β-silicon nitride, complex of substitutional Ti on the Si site and the N vacancy, N site in a shell of 3 Si, mean radius 1.74 Å, charge states -2 and -3 with net moments of 1 μB and 2 μB respectively
functional: HISS
remark: the spin is unsure
ΔQ (-2/-3): 1.11 amu^½ Å
largest atomic displacement between the -2 and -3 charge states: 0.10 Å

a free-standing (100) film of 6 cation layers cut from polar orthorhombic (Pca21) ZrO2, polar axis c, with 2 HCl taken up on each face per 26 Å² cell
functional: r2SCAN+rVV10
remark: not checked against measurements; the bare film is only metastable
mean HCl uptake energy per molecule, relative to the adsorbate-free film (negative if downhill): -1.494 eV

layered hexagonal Zn0.67Mg0.33O with its layers held flat and S on 8.33% of the anion sites, fully relaxed, single Zn32Mg16O44S4 SQS
functional: HSE06 on r2SCAN+rVV10 geometries
remark: this method missed its lab check
calculated bandgap energy (counting any defect levels): 3.01 eV

Sb2Te3 (antimony(III) telluride) (R-3m, #166), tetradymite structure, uniaxial tension along [2-1-10], other stresses relaxed
functional: r2SCAN+rVV10
remark: past the first instability in r2SCAN+rVV10
lateral strain ε_lat normal to the plane containing the load axis and [01-10] at 7.5% longitudinal tensile strain: -3.4 %
lateral strain ε_lat normal to the plane containing the load axis and [01-10] at 10% longitudinal tensile strain: -4.6 %
lateral strain ε_lat normal to the plane containing the load axis and [01-10] at 12.5% longitudinal tensile strain: -6.0 %
lateral strain ε_lat normal to the plane containing the load axis and [01-10] at 13.8% longitudinal tensile strain: -6.9 %
lateral strain ε_lat normal to the plane containing the load axis and [01-10] at 15% longitudinal tensile strain: -7.7 %
lateral strain ε_lat normal to the plane containing the load axis and [01-10] at 17.5% longitudinal tensile strain: -8.9 %

amorphous In-Zn oxide (In:Zn = 1:2), In atom (bonded to 4 O; to 5 O without the defect; 3.27 Å from the defect) at an O vacancy holding two H (charge +2; as one H on metal and a hydroxyl; the missing O was bonded to 2 In and 2 Zn; nearest metals Zn at 1.9 Å, In at 2.4 Å, Zn at 2.7 Å, In at 2.7 Å and Zn at 3.1 Å)
functional: LAK on r2SCAN geometries
remark: such values missed their lab check, which had only other elements; a learned potential made the glass
quadrupole coupling constant C_Q of ¹¹⁵In: 266 MHz

galena (lead(II) sulfide) (Fm-3m, #225), substitutional O on the S site
functional: DD-RSH-CAM
nearest-neighbor O-Pb distance (charge state 0): 2.27 Å
off-center displacement of O (charge state 0): 0.82 Å

bixbyite indium(III) oxide, substitutional Ir on the In site, charge +3, spin 3/2, on the In site with 6 O at a mean 2.18 Å, about S6 symmetry, nucleus: In with 6 O at 2.09 to 2.38 Å, 3.4 Å from the atom with the most spin, mean of 6 alike
functional: PBEsol on HSE06 geometries
remark: the isotropic part lacks core polarization
¹¹⁵In isotropic hyperfine constant: 25.4 MHz
¹¹⁵In dipolar hyperfine coupling T (A∥ = A_iso + 2T): 2.99 MHz

additional ruthenium atom in the amorphous GeO2 matrix, net charge +1, Fermi energy at midgap, cell average over ground-state sites
functional: r2SCAN+rVV10 on r2SCAN geometries
remark: not checked against measurements; a learned potential made the glass
insertion energy relative to bulk Ru: 2.11 eV
insertion energy relative to an isolated Ru atom: -4.56 eV